Hf2GeSb (R3m, No. 160) was studied in HISS, where its density of states within about 0.4 eV of the Fermi level equals 0.391 states/eV per atom.